Computed values

With r2SCAN+D3(BJ), we obtain for SrZrSi2O7 [C2, monoclinic] a lowest optical-branch frequency at the BZ center (negative for an imaginary mode) of 57.71 cm^-1, a ⟨ε_∞⟩ of 3.192 and a long-wavelength index of refraction (isotropic average) of 1.786.
With Stillinger-Weber (force field), we obtain for CdZn2S2Se [C222, orthorhombic] (+1.5% biaxial strain in the (001) plane) (remark: doubtful: it relaxed to a cell whose proportions differ from the given one's by over 8%) a lowest optical-branch frequency at the BZ center (negative for an imaginary mode) of 62.70 cm^-1.
With PET-OMat-S (machine-learned potential), we obtain for In5SnSb3Te [P1, triclinic] (-3.6% uniaxial strain along [010], other dimensions held) a lowest optical-branch frequency at the BZ center (negative for an imaginary mode) of 40.00 cm^-1.
With optB88-vdW, we obtain for Sn2TiS3Se3 [P3m1, trigonal] a lowest optical-branch frequency at the BZ center (negative for an imaginary mode) of -35.42 cm^-1.
Calculations on CaAl2S4 [P-42m, tetragonal] with MACE-MPA-0 (machine-learned potential) yield a lowest optical-branch frequency at the BZ center (negative for an imaginary mode) of 95.07 cm^-1.
Calculations on Li3Cl2At [Imm2, orthorhombic] (+2.4% biaxial strain in the (001) plane, other dimensions held) with DFT-PBEsol yield a lowest optical-branch frequency at the BZ center (negative for an imaginary mode) of 57.25 cm^-1, a ⟨ε_∞⟩ of 3.071 and a long-wavelength index of refraction (isotropic average) of 1.752.
With DFT-PBEsol, we obtain for V2AgGa [P4/mmm, tetragonal] a lowest optical-branch frequency at the BZ center (negative for an imaginary mode) of 147.4 cm^-1, a phonon-limited basal-plane resistivity at 300 K of 22.38 uOhm cm, a phonon-limited electrical resistivity ρ_c at 300 K of 42.27 uOhm cm, a λ of 0.485 and an electronic mean free path at T = 300 K of 3.779 nm.
With DFT (LDA), we obtain for ZnTe [P6_422, hexagonal] a lowest optical-branch frequency at the BZ center (negative for an imaginary mode) of 35.74 cm^-1.